Computed values

compound  symmetry  functional  remark  ΔE_mix vs. P213 IrBiTe and P213 IrBiS [meV/atom]
Bi2Ir2TeS  P21  MS2  doubtful: it includes the strain energy of another functional's geometry  54.81